Calculated properties

Within HSE06, CsK<sub>2</sub>Li<sub>3</sub>Se<sub>3</sub>O<sub>12</sub> (Imm2, orthorhombic) (remark: doubtful) is found to have a hole mass (harmonic mean over directions) of 2.997 m_e.
The (1 1 0) facet of Zr<sub>4</sub>AuAg (P4/mmm, tetragonal) (6.9 Å film) was studied in r²SCAN, where its mean distance to the nearest neighbour equals 2.916 Å, its distance between the film's outermost nuclei equals 4.636 Å and its shortest distance between two atoms equals 2.897 Å.
The (1 0 0) facet of Fr<sub>4</sub>OCl<sub>2</sub> (I4/mmm, tetragonal) (8.7 Å film) was studied in PBEsol, where its ionization potential equals 1.98 eV.
Within HSE06, Li4SeO5 (C2/c) is found to have a lattice constant a of 8.701 Å, a lattice constant b of 5.733 Å, a lattice constant c of 7.814 Å, a density of 3.214 g/cm³, a mean distance to the nearest neighbour of 1.813 Å and a β of the conventional cell of 98.16 °.
Within N12, the As<sub>Ge</sub> defect (site 1 of 3) in ordered Si<sub>0.5</sub>Ge<sub>0.5</sub> (P-6m2, hexagonal) (1 in 24) (remark: doubtful: the moment doesn't fit the electron count, so bands are partly filled on this k-mesh) is found to have a net spin moment of the cell of 0.547 μB and a largest spin moment on one atom of 0.022 μB.
Within OFR2, the Pb<sub>Sn</sub> defect in V<sub>3</sub>Sn (P4/mmm, tetragonal) (1 in 8) (remark: doubtful: it includes the strain energy of another functional's geometry) is found to have a substitution energy of 1.14 eV.
The (1 0 1) facet of Hf<sub>2</sub>MoSi<sub>2</sub> (P4/mbm, tetragonal) (11.4 Å film) was studied in TM, where its density of states within about 0.2 eV of the Fermi level equals 0.503 states/eV per atom.
A (100) film of K2PdS2 (about 9 Å thick) was studied in r²SCAN, where its calculated band gap equals 0.00 eV.
Within HSE06, the (1 0 1) facet of CoNi<sub>5</sub> (P4/mmm, tetragonal) (7.1 Å film) (remark: doubtful: the cells may be in different spin or electronic states, so their differences needn't come from the stated change) is found to have a density of states within about 0.2 eV of the Fermi level of 0.260 states/eV per atom, a spin polarisation near the Fermi level of -13.81 % and a largest spin moment on one atom of 2.162 μB.
Within HSE06, the (1 1 0) facet of NbCoNiAl (F-43m, cubic) (8.3 Å film) is found to have a magnetic moment of 0.50 μB/atom.
Within vdW-DF-cx, Si5Ge4Sn (C2) (remark: doubtful: it includes the strain energy of another functional's geometry) is found to have a formation energy of 0.04 eV/atom.
Within HSE06, the (111) surface of Ca2Rh (Fm-3m) (11.8 Å film) is found to have a calculated band gap of 0.00 eV.
The Ag<sub>Cu</sub> defect in VCuGa<sub>2</sub> (P4/mmm, tetragonal) (1 in 8) was studied in PET-OMAD-S (machine-learned potential), where its substitution energy equals 0.66 eV.
Within HSE06, the (11-20) facet of Hf<sub>2</sub>PdNi<sub>3</sub>Al<sub>2</sub> (P3m1, trigonal) (4.1 Å film) is found to have a density of states within about 0.2 eV of the Fermi level of 0.544 states/eV per atom.
Within r²SCAN+D4, the (1 0 0) facet of CsGaBr<sub>4</sub> (Pnma, orthorhombic) (12.2 Å film) is found to have a calculated band gap of 4.14 eV.
A (11-20) film of Ca2LaAg2Ge2 (about 11 Å thick (on the ordered crystal's own axes), with Cu for the outermost Ag) was studied in HSE06, where its density of states within about 0.2 eV of the Fermi level equals 0.353 states/eV per atom.
IrWO<sub>4</sub> (I4<sub>1</sub>md, tetragonal) was studied in vdW-DF-cx (remark: doubtful: it includes the strain energy of another functional's geometry), where its energy of mixing from IrO2 and WO2 in the P42/mnm structure equals 29.67 meV/atom.
The (010) surface of Ag3Zn3Al2 (C2/m) (4.6 Å film) was studied in HSE06, where its density of states within about 0.2 eV of the Fermi level equals 0.384 states/eV per atom.
Within r²SCAN, a neutral Cu vacancy in AuCu (Pmma) (32-atom cell) is found to have a mean outward shift of the defect site's first shell of neighbours of -0.023 Å and a largest shift of a host atom of 0.070 Å.
The (0 1 0) facet of Y<sub>7</sub>Pt<sub>2</sub>Se<sub>2</sub> (Imm2, orthorhombic) (22.6 Å film) was studied in r²SCAN, where its mean distance to the nearest neighbour equals 2.872 Å, its distance between the film's outermost nuclei equals 21.63 Å and its shortest distance between two atoms equals 2.692 Å.
Within PET-OMat-S (machine-learned potential), MnCr3Co4Ge4 (C2/m) is found to have a shear modulus (Hill average) of 68.71 GPa, a Young's modulus (Hill average) of 181.4 GPa, a highest zone-centre vibration of the computed cell of 301.0 cm⁻¹, an energy of mixing from MnCoGe and CrCoGe in the P63/mmc structure of 0.015 meV/atom, a Poisson's ratio (Hill average) of 0.320 and a longitudinal speed of sound in a polycrystal of 5.581 km/s.
Within r²SCAN+SOC, Sn substituting for Al (site 2 of 2) in D022 VAl3 (I4/mmm) (1 in 27) is found to have a substitution energy of 1.32 eV.
Within HSE12, the (0001) surface of Sr2Ca2Zn3 (R-3m) (8.8 Å film) is found to have a density of states within about 0.2 eV of the Fermi level of 0.527 states/eV per atom.
Within vdW-DF-C09, the (1 1 0) facet of ScHfIrPd (F-43m, cubic) (6.9 Å film) is found to have a density of states within about 0.2 eV of the Fermi level of 0.715 states/eV per atom.